Simulation summary

Calculations on Pd2Au(0 0 1) surface [Cmcm, orthorhombic] (4.0 Å film) with revPBE yield a density of states within about 0.2 eV of the Fermi energy of 1.254 states/eV per atom.